Calculated properties

| Crystal | Symmetry | Case | Method | Remark | Result |
|---|---|---|---|---|---|
| ZB gallium(III) arsenide | - | C-on-As substitution adjacent to a Sn-on-Ga substitution, ground-state configuration in each charge state | r2SCAN | - | lowest principal value of the elastic dipole (positive if it expands the crystal) (charge 0) -7.6 eV; middle principal value of the elastic dipole (positive if it expands the crystal) (charge 0) -7.6 eV; highest principal value of the elastic dipole (positive if it expands the crystal) (charge 0) -6.7 eV |
| HfZrO4 | Pc | La on Hf's site next to Mg on Hf's site, an ordered alloy, in its lowest form at each charge | r2SCAN | not checked against measurements | lowest principal value of the elastic dipole (positive if it expands the crystal) (charge -1, Fermi level at the valence band top) 3.9 eV; middle principal value of the elastic dipole (positive if it expands the crystal) (charge -1, Fermi level at the valence band top) 22.1 eV; highest principal value of the elastic dipole (positive if it expands the crystal) (charge -1, Fermi level at the valence band top) 25.5 eV |
| fluorite calcium fluoride | - | O-on-F substitution adjacent to a F self-interstitial, ground-state configuration in each charge state | r2SCAN | the spin is unsure; not checked against measurements | lowest principal value of the elastic dipole (positive if it expands the crystal) (charge 0) 3.0 eV; middle principal value of the elastic dipole (positive if it expands the crystal) (charge 0) 5.7 eV; highest principal value of the elastic dipole (positive if it expands the crystal) (charge 0) 5.7 eV |
| alpha-quartz GeO2 | P3121 | Ti on Ge's site, in its lowest form at each charge | DD-r2SCAN | not checked against measurements | lowest principal value of the elastic dipole (positive if it expands the crystal) (charge 0) 1.3 eV; middle principal value of the elastic dipole (positive if it expands the crystal) (charge 0) 2.4 eV; highest principal value of the elastic dipole (positive if it expands the crystal) (charge 0) 3.9 eV |
| zinc-blende ZnS | - | Ni interstitial defect, in the lowest-energy configuration along its migration path | r2SCAN | not checked against measurements | lowest principal value of the elastic dipole (positive if it expands the crystal) (charge 0) 2.6 eV; middle principal value of the elastic dipole (positive if it expands the crystal) (charge 0) 2.6 eV; highest principal value of the elastic dipole (positive if it expands the crystal) (charge 0) 5.0 eV |
| hexagonal La2O3 | P-3m1 | Hf on La's site next to Zr on La's site, in its lowest form at each charge | DD-r2SCAN | the supercell may bias an open shell's anisotropy; not checked against measurements | lowest principal value of the elastic dipole (positive if it expands the crystal) (charge -1, Fermi level at the valence band top) -17.2 eV; middle principal value of the elastic dipole (positive if it expands the crystal) (charge -1, Fermi level at the valence band top) -6.1 eV; highest principal value of the elastic dipole (positive if it expands the crystal) (charge -1, Fermi level at the valence band top) -3.9 eV |
| diamond cubic Si | Fd-3m | Au on Si's site next to interstitial O, in its lowest form at each charge | DD-r2SCAN | - | lowest principal value of the elastic dipole (positive if it expands the crystal) (charge +1, Fermi level at the valence band top) -0.8 eV; middle principal value of the elastic dipole (positive if it expands the crystal) (charge +1, Fermi level at the valence band top) 2.9 eV; highest principal value of the elastic dipole (positive if it expands the crystal) (charge +1, Fermi level at the valence band top) 22.5 eV |
| hafnon (hafnium orthosilicate) | - | Ni-on-Hf substitution, ground-state configuration in each charge state | HSE06 | the supercell may bias an open shell's anisotropy; not checked against measurements | lowest principal value of the elastic dipole (positive if it expands the crystal) (charge -1, Fermi level at the valence band top) -6.8 eV; middle principal value of the elastic dipole (positive if it expands the crystal) (charge -1, Fermi level at the valence band top) -5.0 eV; highest principal value of the elastic dipole (positive if it expands the crystal) (charge -1, Fermi level at the valence band top) 0.3 eV |